PBEsol run on hexagonal MgNiP [P-6m2] finished: bulk resistivity at room temperature = 10.8 μΩ-cm
r2SCAN run on trigonal Pt3Cd2 [P-3m1] finished: bulk resistivity at room temperature = 8.5 μΩ-cm
r2SCAN run on hexagonal TiBC [P63/mmc] finished: bulk resistivity at room temperature = 25.6 μΩ-cm
PBEsol run on monoclinic Ru2Ni [C2/c] finished: bulk resistivity at room temperature = 26.0 μΩ-cm